Formula; Symmetry; Functional; Remark; ΔE_mix vs. P31m Hf3Zr3FeSe2 and P31m Zr3Ti3FeSe2 [meV per atom]
ordered Hf0.5Zr3Ti2.5FeSe2; #8; AM05; doubtful: it includes the strain energy of another functional's geometry; 12.78